Simulation summary

formula	symmetry	case	theory	remark	result
Rh4CuNiAl6	C2/m, #12	-	MACE-MPA-0 (machine-learned potential)	-	shear modulus (Hill average) 78.63 GPa; Young's modulus (Hill average) 205.9 GPa; Poisson's ratio (Hill average) 0.309; longitudinal speed of sound in a polycrystal 6.265 km/s; transverse speed of sound in a polycrystal 3.292 km/s; elastic Debye temperature 463.0 K
HgSnAs	C2, #5	-	PET-OMat-S (machine-learned potential)	-	shear modulus (Hill average) 7.24 GPa; Young's modulus (Hill average) 20.05 GPa; Poisson's ratio (Hill average) 0.385; longitudinal speed of sound in a polycrystal 2.255 km/s; transverse speed of sound in a polycrystal 0.976 km/s; elastic Debye temperature 107.2 K
Fe7Ga	I4/mmm	-	MACE-MPA-0 (machine-learned potential)	-	shear modulus (Hill average) 81.57 GPa; Young's modulus (Hill average) 213.0 GPa; elastic constant C11 314.5 GPa; elastic constant C12 79.10 GPa; elastic constant C13 154.3 GPa; elastic constant C33 237.1 GPa
Y2Nb3FeGe4	C222	-	PET-OMat-S (machine-learned potential)	-	shear modulus (Hill average) 28.87 GPa; Young's modulus (Hill average) 79.26 GPa; Poisson's ratio (Hill average) 0.373; longitudinal speed of sound in a polycrystal 4.522 km/s; transverse speed of sound in a polycrystal 2.037 km/s; elastic Debye temperature 255.6 K
Cs2Mg2Zn6As3P3	Fmm2, #42	57% unlike-species pairs, Fmm2 ordering	PET-OMat-S (machine-learned potential)	-	shear modulus (Hill average) 18.57 GPa; Young's modulus (Hill average) 46.55 GPa; energy relative to the C2 order with 73% unlike pairs -7.682 meV/atom; Poisson's ratio (Hill average) 0.254; longitudinal speed of sound in a polycrystal 3.559 km/s; transverse speed of sound in a polycrystal 2.045 km/s
RbCaLuF6	P-6, #174	-	PET-MAD-S 1.6 (machine-learned potential)	-	shear modulus (Hill average) 37.37 GPa; Young's modulus (Hill average) 96.95 GPa; Poisson's ratio (Hill average) 0.297; longitudinal speed of sound in a polycrystal 4.777 km/s; transverse speed of sound in a polycrystal 2.567 km/s; elastic Debye temperature 358.5 K
Sr4Te3	R-3m, #166	-	MACE-MPA-0+D3(BJ) (machine-learned potential)	-	shear modulus (Hill average) 13.06 GPa; Young's modulus (Hill average) 33.36 GPa; elastic constant C11 41.20 GPa; elastic constant C12 13.69 GPa; elastic constant C13 17.43 GPa; elastic constant C33 45.54 GPa
FeCo2Pt3	Cm, #8	-	MACE-MPA-0 (machine-learned potential)	doubtful	shear modulus (Hill average) 77.16 GPa; Young's modulus (Hill average) 206.4 GPa; elastic constant C11 357.4 GPa; elastic constant C12 166.4 GPa; elastic constant C13 136.9 GPa; elastic constant C33 317.5 GPa
Sc3Au2Al2Zn2	Cm, #8	-	SevenNet-0 (machine-learned potential)	-	shear modulus (Hill average) 23.39 GPa; Young's modulus (Hill average) 64.59 GPa; Poisson's ratio (Hill average) 0.381; longitudinal speed of sound in a polycrystal 4.111 km/s; transverse speed of sound in a polycrystal 1.805 km/s; elastic Debye temperature 230.1 K
PdFe2Te4	C2/m, #12	-	PET-OMat-S (machine-learned potential)	-	shear modulus (Hill average) 19.95 GPa; Young's modulus (Hill average) 53.08 GPa; Poisson's ratio (Hill average) 0.331; longitudinal speed of sound in a polycrystal 3.166 km/s; transverse speed of sound in a polycrystal 1.592 km/s; elastic Debye temperature 189.8 K
Ta4Re	I4/m, #87	-	PET-OMat-S (machine-learned potential)	-	shear modulus (Hill average) 73.29 GPa; Young's modulus (Hill average) 197.4 GPa; elastic constant C11 297.8 GPa; elastic constant C12 162.5 GPa; elastic constant C13 171.2 GPa; elastic constant C33 329.6 GPa
BaAu	Pm-3m, #221	-	PET-MAD-S 1.6 (machine-learned potential)	-	shear modulus (Hill average) 19.70 GPa; Young's modulus (Hill average) 51.04 GPa; energy relative to the Pnma structure 0.06 meV/atom; Poisson's ratio (Hill average) 0.296; longitudinal speed of sound in a polycrystal 2.776 km/s; transverse speed of sound in a polycrystal 1.495 km/s
PbPd6Bi	Cmmm, #65	Cmmm ordered phase	MACE-MPA-0 (machine-learned potential)	-	shear modulus (Hill average) 38.89 GPa; Young's modulus (Hill average) 106.0 GPa; highest zone-centre vibration of the computed cell 156.0 cm⁻¹; energy relative to the P4/mmm order 2.711 meV/atom; Poisson's ratio (Hill average) 0.363; longitudinal speed of sound in a polycrystal 3.828 km/s
LiFeC2O6	R-3, #148	-	PET-OMat-S (machine-learned potential)	not the ground state	shear modulus (Hill average) 41.88 GPa; Young's modulus (Hill average) 105.1 GPa; elastic constant C11 198.4 GPa; elastic constant C12 44.97 GPa; elastic constant C13 22.61 GPa; elastic constant C33 103.7 GPa
FePt6Cu	P4/mmm	-	EAM (force field)	-	shear modulus (Hill average) 76.69 GPa; Young's modulus (Hill average) 210.1 GPa; elastic constant C11 337.8 GPa; elastic constant C12 234.3 GPa; elastic constant C13 234.1 GPa; elastic constant C33 337.4 GPa
Co3Cu4	R3m	-	PET-OMat-S (machine-learned potential)	-	shear modulus (Hill average) 65.93 GPa; Young's modulus (Hill average) 174.2 GPa; elastic constant C11 285.4 GPa; elastic constant C12 123.6 GPa; elastic constant C13 89.88 GPa; elastic constant C33 285.5 GPa